crystal & space group & case & method & computed VBM–CBM gap [eV] \\
\hline
CsGeI2Br & Pmmm & - & PBEsol & 1.3 \\
NaHZnSiO$_4$ & P2$_1$2$_1$2$_1$ & - & GLLB-SC & 6.7 \\
Ga$_2$InB$_3$P$_6$ & P3m1 & - & rev-vdW-DF2 & 0.0 \\
PbCd$_5$Se$_6$ & P3m1 & (0001)-plane biaxial strain: +1.2% & HSE06@PBE & 1.3 \\
ordered Mg$_{0.75}$Zn$_{0.25}$O & P4/mmm & at 10 gigapascals & PBE0+D3(BJ)-ATM & 5.6 \\
ordered Hf$_{0.5}$Zr$_{0.5}$O$_2$ & R$\bar{3}$m & - & WC & 3.4 \\
Nd$_2$ZnTiO$_6$ & P4/mmm & at 15 gigapascals & revTPSS & 0.0 \\
PbTiO$_2$S & P4mm & at 10 gigapascals & HSE06 & 1.2 \\